DFT results

A complex of a substitutional Sn dopant and Co in an interstitial position (Sn(Si)–Co(i)) in diamond cubic Si in Fd-3m, No. 227 (charge +1, spin 1, about C2v symmetry, nucleus: Si with 3 Si at 2.34 to 2.37 Å, 1 Co at 2.49 Å and 1 Sn at 2.57 Å, 2.49 Å from the atom with the most spin, mean of 2 alike) was studied in DFT-HSE06 (remark: the isotropic part lacks core polarization), where its ²⁹Si HFC A_xx (principal value of smallest magnitude) equals -5.10 MHz, its middle principal silicon-29 HFC value by magnitude equals -7.70 MHz and its largest-magnitude principal value of the ²⁹Si hyperfine tensor equals -8.56 MHz.
Within LAK on r2SCAN geometries, an O atom (bonded to 4 Zn at 1.90 to 2.06 Å) in amorphous indium-zinc oxide (1:3 In:Zn) (defect-free quenched configuration #5) (remark: such values missed their lab check; a learned potential made the glass) is found to have a ¹⁷O quadrupole coupling C_Q (eQV_zz/h) of 1.92 MHz.